{"compound": "wurtzite GaN", "space_group": "P63mc", "system": "B on Ga's site next to Ca on Ga's site, net spin 2 μB at charge +1 and 1 μB at charge 0", "method": "HSE06 + one-dimensional multiphonon theory", "remark": "the same atoms are lower as another defect; from an extrapolated curve; such values missed their lab check badly, and real capture can be far faster", "direct multiphonon capture cross-section at 300 K (hole capture at charge 0) [cm²]": 4.7e-16, "direct multiphonon capture cross-section at 150 K (hole capture at charge 0) [cm²]": 8.7e-17, "direct multiphonon capture cross-section at 450 K (hole capture at charge 0) [cm²]": 9.7e-16, "direct multiphonon capture coefficient at 300 K (hole capture at charge 0) [cm³/s]": 4.7e-09, "activation energy of the capture cross-section near 300 K (hole capture at charge 0) [eV]": 0.05}
{"compound": "4H-silicon carbide", "system": "scandium atom occupying a silicon lattice site paired with a carbon interstitial, k configuration on the Si sublattice, M(q = +3) = 0 μ_B, M(q = +2) = 1 μ_B", "method": "DD-r2SCAN + one-dimensional multiphonon theory with HSE06 coupling", "remark": "the same atoms are lower as another defect; one charge is never the lowest (negative U); an unsure charge correction; the repulsion is overstated; such values missed their lab check badly, and real capture can be far faster", "direct multiphonon capture cross-section at 300 K (hole capture at charge +2) [cm²]": 1.7e-20}
{"compound": "beta-gallium(III) oxide", "system": "selenium atom occupying an oxygen lattice site, 4-coordinate O site, mean O–Ga bond length 2.01 Å, spin-only moments 0 μB (charge +6) and 1 μB (charge +5)", "method": "HSE06 + one-dimensional multiphonon theory", "remark": "it has rearranged away from the named sites; one charge is never the lowest (negative U); an unsure charge correction; from an extrapolated curve; other routes probably dominate; such values missed their lab check badly, and real capture can be far faster", "direct multiphonon capture cross-section at 300 K (electron capture at charge +6) [cm²]": 6.2e-16, "direct multiphonon capture cross-section at 150 K (electron capture at charge +6) [cm²]": 7.8e-16, "direct multiphonon capture cross-section at 450 K (electron capture at charge +6) [cm²]": 6.9e-16, "direct multiphonon capture coefficient at 300 K (electron capture at charge +6) [cm³/s]": 1.4e-08, "activation energy of the capture cross-section near 300 K (electron capture at charge +6) [eV]": 0.00}
{"compound": "HZO", "space_group": "Pc, no. 7", "system": "lanthanum atom occupying a zirconium lattice site paired with a missing oxygen atom, at an O site coordinated by 1 Hf and 2 Zr (mean distance 2.11 Å), magnetic moment 0 μB in charge state +1 and 1 μB in charge state 0", "method": "r2SCAN + one-dimensional multiphonon theory with HSE06 coupling", "remark": "from an extrapolated curve; near or past the s-wave limit, so it only shows fast capture; such values missed their lab check badly, and real capture can be far faster", "direct multiphonon capture cross-section at 300 K (electron capture at charge +1) [cm²]": 5.1e-14}
{"compound": "monoclinic hafnia", "space_group": "P2_1/c, no. 14", "system": "nitrogen atom occupying an oxygen lattice site paired with a tantalum atom occupying a hafnium lattice site, O site type: 4 × Hf at mean 2.20 Å, spin polarization 1 μB at q = +1 and 0 μB at q = 0, metastable minimum used for q = +1", "method": "DD-r2SCAN + one-dimensional multiphonon theory with HSE06 coupling", "remark": "one charge is never the lowest (negative U); the host also self-traps holes; other routes probably dominate; such values missed their lab check badly, and real capture can be far faster", "direct multiphonon capture cross-section at 300 K (hole capture at charge 0) [cm²]": 1.2e-18}
{"compound": "silicon", "system": "interstitial carbon atom paired with an interstitial nitrogen atom, μ_tot(q = 0) = 1 μB, μ_tot(q = -1) = 0 μB", "method": "HSE06 + one-dimensional multiphonon theory", "remark": "other routes probably dominate; such values missed their lab check badly, and real capture can be far faster", "direct multiphonon capture cross-section at 300 K (electron capture at charge 0) [cm²]": 1.1e-15, "direct multiphonon capture cross-section at 150 K (electron capture at charge 0) [cm²]": 8.2e-16, "direct multiphonon capture cross-section at 450 K (electron capture at charge 0) [cm²]": 1.4e-15, "direct multiphonon capture coefficient at 300 K (electron capture at charge 0) [cm³/s]": 2.2e-08, "activation energy of the capture cross-section near 300 K (electron capture at charge 0) [eV]": 0.02}
{"compound": "θ-aluminum oxide", "space_group": "C2/m, no. 12", "system": "missing aluminum atom, 4-coordinate Al site, mean Al–O bond length 1.77 Å, spin-only moments 1 μB (charge -2) and 0 μB (charge -3)", "method": "DD-r2SCAN + one-dimensional multiphonon theory with HSE06 coupling", "remark": "an unsure charge correction; from an extrapolated curve; such values missed their lab check badly, and real capture can be far faster", "direct multiphonon capture cross-section at 300 K (hole capture at charge -3) [cm²]": 7.3e-18}
{"compound": "beta-silicon nitride", "space_group": "P6_3/m, no. 176", "system": "phosphorus atom occupying a silicon lattice site paired with an interstitial oxygen atom, μ_tot(q = 0) = 1 μB, μ_tot(q = -1) = 0 μB", "method": "HISS + one-dimensional multiphonon theory with HSE06 coupling", "remark": "it has rearranged away from the named sites; from an extrapolated curve; other routes probably dominate; such values missed their lab check badly, and real capture can be far faster", "direct multiphonon capture cross-section at 300 K (hole capture at charge -1) [cm²]": 5.7e-16}